r2SCAN run on TiV8 (C2/m), neutral v_V center, Wyckoff 4i, x = 0.33, y = 0, z = 0.01, vanadium-rich growth finished: E_f = 2.38 eV
r2SCAN run on BaB2Se6 (Cmce), neutral V_Se center, 16g (0.21, 0.19, 0.59), selenium-rich growth finished: E_f = 1.15 eV
r2SCAN run on ullmannite (NiSbS), neutral V_Ni center, μ_Ni at the Ni-rich limit finished: E_f = 1.18 eV
r2SCAN run on ScCr6Ge6 (Amm2), neutral V_Cr center, Cr-rich growth conditions, 4c site at fractional coordinates (0.25, 0, 0.48) finished: E_f = 0.57 eV
r2SCAN run on Sc2Cr4Si5 (Ibam), neutral V_Sc center, μ_Sc at the Sc-rich limit finished: E_f = 2.67 eV
r²SCAN+rVV10 run on Mo2Se3S (P-6m2), neutral V_Se center, 2g (0, 0, 0.31), selenium-rich growth finished: E_f = 2.89 eV
r2SCAN run on CaRhO3 (Cmcm), neutral V_Ca center, μ_Ca at the Ca-rich limit finished: E_f = 7.46 eV
r2SCAN run on Ag2PdCr2S6 (C2/m), neutral V_S center, 8j site at (0.14, 0.17, 0.32), S-rich conditions finished: E_f = 1.69 eV
r2SCAN run on Mg3BN3 (P63/mmc), neutral Mg vacancy, site 4f at 1/3 2/3 0.12, Mg-rich finished: E_f = 5.12 eV
r2SCAN run on CaPdF4 (I4/mcm), neutral Pd vacancy, Pd-rich finished: E_f = 2.53 eV
r2SCAN run on HfTa3C4 (Pm-3m), neutral V_Ta center, μ_Ta at the Ta-rich limit finished: E_f = 4.23 eV
r2SCAN run on NdRh2B2C (I4/mmm), neutral Nd vacancy, Nd-rich finished: E_f = 6.01 eV
r2SCAN run on Ti6C5 (C2/m), neutral Ti vacancy, site 8j at 0.24 0.18 0.25, Ti-rich finished: E_f = 6.88 eV
r²SCAN+rVV10 run on claudetite (As2O3) (P21/c), neutral O vacancy, site 4e at 0.14 0.22 0.57, O-rich finished: E_f = 3.12 eV
r²SCAN+rVV10 run on SmTe3 (Cmcm), neutral Sm vacancy, Sm-rich finished: E_f = 6.58 eV
r2SCAN run on τ-Co20Al3B6, neutral V_Al center, 4a site (0, 0, 0), Al-rich conditions finished: E_f = 1.73 eV